Simulation summary

Within VASP (PBEsol), a Σ5(310) Cu boundary containing Nb solute is found to have a grain boundary energy of -0.069 J/m², an E_seg of -1.38 eV per solute, a solute embrittlement potency (EP) of -1.10 eV per solute and a segregation energy of the most weakly bound solute of -1.38 eV.

the iridium Σ5(310) tilt boundary with boron and zirconium impurities was studied in GGA-PBE, where its grain boundary energy equals -0.679 J/m², its work of separation equals 4.74 J/m², its segregation energy of the most weakly bound solute equals -1.40 eV and its GB excess volume equals 1.22 Å.